Simulation summary

Q: What does DFT-PBEsol give for Ga$_{4}$AlBSb$_{6}$ (No. 156)?
A: The polycrystalline shear modulus in the Voigt-Reuss-Hill approximation is 32.56 GPa, the Young's modulus E in the Hill approximation is 81.97 GPa, the stiffness matrix element C11 is 102.0 GPa, the stiffness matrix element C12 is 35.55 GPa, the stiffness matrix element C13 is 29.03 GPa and the stiffness matrix element C33 is 119.5 GPa.

Q: What does SevenNet-l3i5 (machine-learned potential) give for intermetallic YTiZr (No. 156)?
A: The polycrystalline shear modulus in the Voigt-Reuss-Hill approximation is 7.93 GPa, the Young's modulus E in the Hill approximation is 22.93 GPa, the stiffness matrix element C11 is 89.89 GPa, the stiffness matrix element C12 is 62.48 GPa, the stiffness matrix element C13 is 59.78 GPa and the stiffness matrix element C33 is 94.76 GPa.